Computed values

With PBEsol on HSE06 geometries, we obtain for an Ag substitutional on Si (Ag_Si) in β-silicon nitride (charge -2, spin 1/2, about Cs symmetry, nucleus: Si with 4 N at 1.65 to 1.76 Å, 3.14 Å from the atom with the most spin, mean of 2 alike) (remark: the isotropic part lacks core polarization) a Fermi-contact hyperfine coupling a for silicon-29 of 1.81 MHz and an anisotropic HF interaction constant b for ²⁹Si (defined by A∥ = a + 2b) of -0.90 MHz. With HSE06 hybrid DFT, we obtain for Au on Si's site next to Ga on Si's site in diamond cubic Si (Fd-3m) (charge 0, spin 1, about C3v symmetry, nucleus: Si with 4 Si at 2.35 to 2.36 Å, 7.72 Å from the atom with the most spin, mean of 6 alike) (remark: the ground state is unsure; the isotropic part lacks core polarization) a Fermi-contact hyperfine coupling a for silicon-29 of -3.02 MHz and an anisotropic HF interaction constant b for ²⁹Si (defined by A∥ = a + 2b) of -0.95 MHz. Calculations on a Mo substitutional on Si (Mo_Si) in 4H-silicon carbide (4H polytype, charge -1, spin 3/2, on the quasi-cubic site of Si, about Cs symmetry, nucleus: Si with 4 C at 1.83 to 1.89 Å, 3.12 Å from the atom with the most spin, mean of 2 alike) with DD-PBE0 on HSE06 geometries (remark: the isotropic part lacks core polarization) yield a Fermi-contact hyperfine coupling a for silicon-29 of -13.4 MHz and an anisotropic HF interaction constant b for ²⁹Si (defined by A∥ = a + 2b) of -0.89 MHz. With r2SCAN on HSE06 geometries, we obtain for C on O's site next to interstitial Li in alpha-quartz SiO2 (P3221) (charge 0, spin 1/2, about C1 symmetry, nucleus: Si with 3 O at 1.61 to 1.63 Å and 1 C at 1.83 Å, 1.83 Å from the atom with the most spin) (remark: the isotropic part lacks core polarization) a Fermi-contact hyperfine coupling a for silicon-29 of 44.9 MHz and an anisotropic HF interaction constant b for ²⁹Si (defined by A∥ = a + 2b) of -1.52 MHz.